Computed values

| formula | symmetry | system | expt. | theory | formation energy from the elements [eV atom⁻¹] |
|---|---|---|---|---|---|
| potassium actinium rhodium arsenide (KAcRh₄As₄) | #65 | - | - | r²SCAN+rVV10 | -0.81 |
| YTe5 | Fmm2 | no spin | - | r²SCAN+rVV10 | -0.59 |
| Y₄Ge₃SiO₁₄ | #166 | - | - | r²SCAN | -2.98 |
| As₄XeKrO₆ | #216 | - | - | vdW-DF3-opt2 | -1.04 |
| neodymium yttrium titanium oxide (Nd₃YTi₄O₁₄) | #166 | - | - | r²SCAN | -3.58 |
| Cr₃O₂Cl₂ | #12 | - | - | r²SCAN+U+rVV10 | -1.50 |
| UTaO₅F | #11 | - | - | r²SCAN+rVV10 | -3.16 |
| LaN | Imm2 | - | LaN (NaCl type, Fm-3m): formation enthalpy -72 kcal/mol | r²SCAN | -1.53 |
| seligmannite (PbCuAsS₃) | - | - | - | r²SCAN+rVV10 | -0.40 |
| KTl₃O₂F₄ | #26 | - | - | PBE | -1.58 |
| lanthanum terbium nickel silicide (LaTbNi₂Si₄) | #38 | - | - | r²SCAN | -0.85 |
| intermetallic PaCo₃ | #221 | - | - | r²SCAN | -0.14 |